Q: What does DFT-PBE give for Cd₂BeSeTe₂ (P3m1, no. 156)?
A: The θD from the mean sound velocity is 196.6 K.

Task: estimate the PET-OMat-S (machine-learned potential) result for InGa₃Al₂N₆ (Cm, no. 8).
Answer: θD from the mean sound velocity 622.3 K